Calculated properties

TiMo3Si2C6 in P3m1 (+1.5% axial strain in the [0001] direction) was studied in r²SCAN+rVV10, where its density of states within about 0.4 eV of the Fermi energy equals 0.414 states/eV per atom.